Simulation summary

Formula	Symmetry	Theory	Result
tetragonal Cr1 Pd2 Pt1	I-4m2	DFT-r2SCAN	Cr 3d orbital occupancy per atom 4.8; centroid of the occupied Cr 3d PDOS (E_F = 0) -1.93 eV; Pd 4d orbital occupancy per atom 9.3; centroid of the occupied Pd 4d PDOS (E_F = 0) -2.96 eV; Pt 5d orbital occupancy per atom 9.0; centroid of the occupied Pt 5d PDOS (E_F = 0) -3.22 eV
tetragonal Au1 Ge5 Y8	I-4	DFT-r2SCAN	Ge 4p orbital occupancy per atom 3.3; centroid of the occupied Ge 4p PDOS (E_F = 0) -1.92 eV
ZnSi23	Pm-3n	DFT-r2SCAN	Zn 3d orbital occupancy per atom 10; VBM-referenced center of mass of the occupied Zn 3d partial DOS -6.48 eV; Si 3p orbital occupancy per atom 2.8; VBM-referenced center of mass of the occupied Si 3p partial DOS -3.26 eV
trigonal Br1 Cl6 Nb3 S1	P3m1	r2SCAN+rVV10	Nb 4d orbital occupancy per atom 3.9; S 3p orbital occupancy per atom 4.3; VBM-referenced center of mass of the occupied S 3p partial DOS -2.98 eV; Br 4p orbital occupancy per atom 5.3; VBM-referenced center of mass of the occupied Br 4p partial DOS -3.45 eV; Cl 3p orbital occupancy per atom 5.3
Cs3BiBr6	P42/m	r2SCAN+rVV10	Cs 5p orbital occupancy per atom 6.0; VBM-referenced center of mass of the occupied Cs 5p partial DOS -6.77 eV; Bi 6s orbital occupancy per atom 2.0; VBM-referenced center of mass of the occupied Bi 6s partial DOS -9.10 eV; Bi 6p orbital occupancy per atom 2.0; Br 4p orbital occupancy per atom 5.6
NaTl3U2Te6	C2/m	r2SCAN+rVV10	Tl 6s orbital occupancy per atom 1.9; centroid of the occupied Tl 6s PDOS (E_F = 0) -4.94 eV; Tl 6p orbital occupancy per atom 1.1; U 6d orbital occupancy per atom 2.5; U 5f orbital occupancy per atom 2.9; centroid of the occupied U 5f PDOS (E_F = 0) -0.77 eV
Ti3NiPd3As4	Pm	DFT-r2SCAN	Ti 3d orbital occupancy per atom 2.9; centroid of the occupied Ti 3d PDOS (E_F = 0) -2.27 eV; Ni 3d orbital occupancy per atom 8.9; centroid of the occupied Ni 3d PDOS (E_F = 0) -2.19 eV; Pd 4d orbital occupancy per atom 9.1; centroid of the occupied Pd 4d PDOS (E_F = 0) -3.97 eV
tetragonal Fe4 Ge1 Mn2 Si1	P-4m2	DFT-r2SCAN	Ge 4p orbital occupancy per atom 3.3; centroid of the occupied Ge 4p PDOS (E_F = 0) -4.56 eV; Si 3p orbital occupancy per atom 3.2; centroid of the occupied Si 3p PDOS (E_F = 0) -4.65 eV
ScAlB4	Pbam	DFT-r2SCAN	Sc 3d orbital occupancy per atom 1.8; centroid of the occupied Sc 3d PDOS (E_F = 0) -3.54 eV; Al 3p orbital occupancy per atom 1.6; centroid of the occupied Al 3p PDOS (E_F = 0) -7.43 eV; B 2p orbital occupancy per atom 2.7; centroid of the occupied B 2p PDOS (E_F = 0) -5.16 eV
orthorhombic Au5 Li3	Cmmm	DFT-r2SCAN	Au 5d orbital occupancy per atom 9.8; centroid of the occupied Au 5d PDOS (E_F = 0) -4.43 eV
tetragonal F4 Na1 O2 Re1	P-42_1m	r2SCAN+rVV10	Re 5d orbital occupancy per atom 3.7; VBM-referenced center of mass of the occupied Re 5d partial DOS -4.44 eV; O 2p orbital occupancy per atom 4.4; VBM-referenced center of mass of the occupied O 2p partial DOS -1.74 eV; F 2p orbital occupancy per atom 5.6; VBM-referenced center of mass of the occupied F 2p partial DOS -2.40 eV
cubic Cr4 Hf1 Ti1	F-43m	DFT-r2SCAN	Hf 5d orbital occupancy per atom 3.1; centroid of the occupied Hf 5d PDOS (E_F = 0) -1.77 eV; Ti 3d orbital occupancy per atom 2.8; centroid of the occupied Ti 3d PDOS (E_F = 0) -1.33 eV; Cr 3d orbital occupancy per atom 5.2; centroid of the occupied Cr 3d PDOS (E_F = 0) -1.67 eV
orthorhombic Cu4 Ga3 Sc2	Cmce	DFT-r2SCAN	Ga 4p orbital occupancy per atom 2.7; centroid of the occupied Ga 4p PDOS (E_F = 0) -3.31 eV
tetragonal Pd6 Pt1 Ti1	P4/mmm	DFT-r2SCAN	Ti 3d orbital occupancy per atom 2.6; centroid of the occupied Ti 3d PDOS (E_F = 0) -2.50 eV; Pd 4d orbital occupancy per atom 9.3; centroid of the occupied Pd 4d PDOS (E_F = 0) -2.86 eV; Pt 5d orbital occupancy per atom 9.0; centroid of the occupied Pt 5d PDOS (E_F = 0) -2.61 eV
Cu2Nb8O21	C2/m	DFT-r2SCAN	Cu 3d orbital occupancy per atom 9.7; VBM-referenced center of mass of the occupied Cu 3d partial DOS -0.75 eV; Nb 4d orbital occupancy per atom 2.5; VBM-referenced center of mass of the occupied Nb 4d partial DOS -5.93 eV; O 2p orbital occupancy per atom 4.8; VBM-referenced center of mass of the occupied O 2p partial DOS -4.73 eV
monoclinic S2 Sc6 Si1 Te3	C2/m	DFT-r2SCAN	Sc 3d orbital occupancy per atom 1.9; centroid of the occupied Sc 3d PDOS (E_F = 0) -2.83 eV; Si 3p orbital occupancy per atom 3.4; centroid of the occupied Si 3p PDOS (E_F = 0) -2.38 eV; Te 5s orbital occupancy per atom 1.7; centroid of the occupied Te 5s PDOS (E_F = 0) -12.35 eV
tetragonal Sn1 Te3 Y4	I4/mmm	r2SCAN+rVV10	Te 5s orbital occupancy per atom 1.6; centroid of the occupied Te 5s PDOS (E_F = 0) -12.82 eV; Te 5p orbital occupancy per atom 4.5; centroid of the occupied Te 5p PDOS (E_F = 0) -4.50 eV
Ho5S7	C2/m	DFT-r2SCAN	Ho 5d orbital occupancy per atom 1.9; S 3p orbital occupancy per atom 4.7; centroid of the occupied S 3p PDOS (E_F = 0) -4.51 eV
orthorhombic B4 U1 V1	Pbam	DFT-r2SCAN	B 2p orbital occupancy per atom 2.4; centroid of the occupied B 2p PDOS (E_F = 0) -4.26 eV
orthorhombic Ni2 Pd1 Zn8	Cmmm	DFT-r2SCAN	Ni 3d orbital occupancy per atom 9.1; centroid of the occupied Ni 3d PDOS (E_F = 0) -1.80 eV; Pd 4d orbital occupancy per atom 9.6; centroid of the occupied Pd 4d PDOS (E_F = 0) -3.55 eV; Zn 3d orbital occupancy per atom 10; centroid of the occupied Zn 3d PDOS (E_F = 0) -7.54 eV
NaPd3Sn2	P6mm	DFT-r2SCAN	Pd 4d orbital occupancy per atom 9.4; centroid of the occupied Pd 4d PDOS (E_F = 0) -3.13 eV; Sn 5s orbital occupancy per atom 1.4; centroid of the occupied Sn 5s PDOS (E_F = 0) -7.98 eV; Sn 5p orbital occupancy per atom 2.7; centroid of the occupied Sn 5p PDOS (E_F = 0) -3.30 eV
orthorhombic As1 C1 Cr3	Cmcm	DFT-r2SCAN	As 4p orbital occupancy per atom 3.9; centroid of the occupied As 4p PDOS (E_F = 0) -4.32 eV
monoclinic Fe1 Pt3 V1	C2/c	DFT-r2SCAN	V 3d orbital occupancy per atom 3.8; centroid of the occupied V 3d PDOS (E_F = 0) -2.17 eV; Fe 3d orbital occupancy per atom 6.5; centroid of the occupied Fe 3d PDOS (E_F = 0) -3.56 eV; Pt 5d orbital occupancy per atom 8.9; centroid of the occupied Pt 5d PDOS (E_F = 0) -3.89 eV
La2SnO2S3	Pnma	DFT-r2SCAN	Sn 5p orbital occupancy per atom 1.7; VBM-referenced center of mass of the occupied Sn 5p partial DOS -4.68 eV; O 2p orbital occupancy per atom 4.7; VBM-referenced center of mass of the occupied O 2p partial DOS -1.83 eV; S 3p orbital occupancy per atom 4.6; VBM-referenced center of mass of the occupied S 3p partial DOS -1.82 eV